{"compound": "ordered Ge1.5Sn1.5N4", "space_group": "No. 166", "system": "-2% biaxial strain in the (11-20) plane", "method": "HSE06@PBE", "calculated bandgap [eV]": 1.66}
{"compound": "AlBN2", "space_group": "No. 26", "system": "+1% uniaxial strain along [100]", "method": "DFT-PBEsol", "lowest optical phonon frequency at Γ (imaginary shown as negative) [cm⁻¹]": 252.3, "mean electronic dielectric constant ε_∞": 4.838, "long-wavelength refractive index n_∞ averaged over polarisation directions": 2.199}